Computed values

At the SOGGA level, the (0 1 0) face of ZnInGeAs$_3$ in Cm, #8 (8.2 Å film) shows an electron affinity of 4.36 eV.
At the PBEsol+U level, Ti substituting for I (site 2 of 2) in a sheet of LiInI4O12 (1 in 8) (remark: doubtful) shows an electron affinity of 5.78 eV.